Calculated properties

Tc2SrBa3N6 (space group P-3m1) was studied in r2SCAN, where its mean atomic volume equals 21.4 Å^3/atom.
Cr2Te2ICl (space group Pmm2) was studied in r²SCAN+rVV10, where its 3d orbital population per Cr atom (occupied states) equals 4.8, its chromium 3d band centre (filled states only, Fermi level at zero) equals -2.26 eV, its 5s orbital population per Te atom (occupied states) equals 1.8, its tellurium 5s band centre (filled states only, Fermi level at zero) equals -11.18 eV, its 5p orbital population per Te atom (occupied states) equals 4.4 and its tellurium 5p band centre (filled states only, Fermi level at zero) equals -2.77 eV.
C15H18N2O4 (space group P-1) was studied in r²SCAN+rVV10, where its mean Bader atomic volume of carbon equals 9.1 Å³, its mean Bader atomic volume of hydrogen equals 6.4 Å³, its mean Bader atomic volume of oxygen equals 13.4 Å³ and its mean Bader atomic volume of nitrogen equals 15.3 Å³.
Within r2SCAN, Ti3CaSr2O9 (space group Fmm2) is found to have an electron effective mass m* of 0.83 mₑ.
SrCuO4 (space group P-1) was studied in r2SCAN, where its principal EFG component Vzz at the Sr site equals -7.89 ×10²¹ V/m², its ηQ(Sr) equals 0.65, its abs(CQ) for Sr equals 58.2 MHz, its highest pure quadrupole resonance frequency of strontium equals 9.35 MHz, its principal EFG component Vzz at the Cu site equals -10.3 ×10²¹ V/m² and its ηQ(Cu) equals 0.68.
Within r2SCAN, ZnIr3 (space group I4/mmm) is found to have a 11 component of the elastic stiffness tensor in Voigt notation of 430 GPa, a 12 component of the elastic stiffness tensor in Voigt notation of 240 GPa, a 13 component of the elastic stiffness tensor in Voigt notation of 230 GPa, a 33 component of the elastic stiffness tensor in Voigt notation of 444 GPa, a 44 component of the elastic stiffness tensor in Voigt notation of 173 GPa and a 66 component of the elastic stiffness tensor in Voigt notation of 154 GPa.
Within r2SCAN, Sn3AuSr2 (space group Cm) is found to have a mean atomic volume of 28.5 Å^3/atom.
Ca4YSe5 (space group I4/m) was studied in r²SCAN+rVV10, where its CIELAB lightness equals 40, its a* value equals -3, its CIELAB b* equals -11 and its colour coordinate C* (CIELAB) equals 11.